Crystal; Symmetry; Method; Result
Mg2Pd3Zn4; C2/m; PET-OMat-S (machine-learned potential); "shear modulus (Hill average) 33.65 GPa; Young's modulus (Hill average) 90.37 GPa; Poisson's ratio (Hill average) 0.343; longitudinal speed of sound in a polycrystal 4.310 km/s; transverse speed of sound in a polycrystal 2.108 km/s; elastic Debye temperature 283.7 K"
CsRbHCl; R3m; PBEsol; "shear modulus (Hill average) 7.12 GPa; Young's modulus (Hill average) 17.92 GPa; elastic constant C11 19.94 GPa; elastic constant C12 7.24 GPa; elastic constant C13 8.99 GPa"
HgPo; P3121; PET-MAD-S 1.6 (machine-learned potential); "shear modulus (Hill average) 8.25 GPa; Young's modulus (Hill average) 21.05 GPa; elastic constant C11 22.69 GPa; elastic constant C12 6.34 GPa; elastic constant C13 14.45 GPa; elastic constant C33 35.76 GPa"
BeHg3S4; Amm2; PET-OMat-S (machine-learned potential); "shear modulus (Hill average) 18.59 GPa; Young's modulus (Hill average) 50.03 GPa; highest zone-centre vibration of the computed cell 476.0 cm⁻¹; Poisson's ratio (Hill average) 0.346; longitudinal speed of sound in a polycrystal 3.464 km/s; transverse speed of sound in a polycrystal 1.682 km/s"
Cr2CoNi5; I4/mmm; PET-OMat-S (machine-learned potential); "shear modulus (Hill average) 104.5 GPa; Young's modulus (Hill average) 264.9 GPa; highest zone-centre vibration of the computed cell 294.6 cm⁻¹; energy of mixing from CrNi3 and CrCo3 in the Pm-3m structure 13.13 meV/atom; Poisson's ratio (Hill average) 0.268; longitudinal speed of sound in a polycrystal 6.181 km/s"
Zr2In; Cmcm; MACE-MPA-0 (machine-learned potential); "shear modulus (Hill average) 47.66 GPa; Young's modulus (Hill average) 123.0 GPa; elastic constant C11 155.2 GPa; elastic constant C12 77.12 GPa; elastic constant C13 52.25 GPa; elastic constant C33 206.3 GPa"
CaCuAs; P-62m; PBEsol; "shear modulus (Hill average) 46.19 GPa; Young's modulus (Hill average) 115.2 GPa; elastic constant C11 121.6 GPa; elastic constant C12 45.06 GPa; elastic constant C13 50.96 GPa; elastic constant C33 150.2 GPa"
Ca5YAg3; Amm2; PET-OMat-S (machine-learned potential); "shear modulus (Hill average) 11.49 GPa; Young's modulus (Hill average) 30.73 GPa; highest zone-centre vibration of the computed cell 198.6 cm⁻¹; energy of mixing from Ca2Ag and Y2Ag in the P-62m structure 30.50 meV/atom; Poisson's ratio (Hill average) 0.338; longitudinal speed of sound in a polycrystal 3.540 km/s"
PuTa2Rh9; P-3m1; PET-OMat-S (machine-learned potential); "shear modulus (Hill average) 130.3 GPa; Young's modulus (Hill average) 332.0 GPa; highest zone-centre vibration of the computed cell 233.4 cm⁻¹; energy of mixing from PuRh3 and TaRh3 in the Pm-3m structure 72.53 meV/atom; Poisson's ratio (Hill average) 0.274; longitudinal speed of sound in a polycrystal 5.460 km/s"
LaCuIn3; I4mm; PET-OMAD-S (machine-learned potential); "shear modulus (Hill average) 28.33 GPa; Young's modulus (Hill average) 74.25 GPa; elastic constant C11 96.08 GPa; elastic constant C12 46.28 GPa; elastic constant C13 51.42 GPa; elastic constant C33 97.45 GPa"
Zr6Co6LiNi2; Immm; PET-OMat-S (machine-learned potential); "shear modulus (Hill average) 31.13 GPa; Young's modulus (Hill average) 86.65 GPa; highest zone-centre vibration of the computed cell 517.7 cm⁻¹; energy of mixing from Zr2Co2Li and Zr2Co2Ni in the Immm structure 2.003 meV/atom; Poisson's ratio (Hill average) 0.392; longitudinal speed of sound in a polycrystal 4.859 km/s"
Ca4PdAu2Ag; R-3m; PET-OMat-S (machine-learned potential); "shear modulus (Hill average) 18.15 GPa; Young's modulus (Hill average) 48.21 GPa; elastic constant C11 71.47 GPa; elastic constant C12 35.75 GPa; elastic constant C13 32.29 GPa; elastic constant C33 77.08 GPa"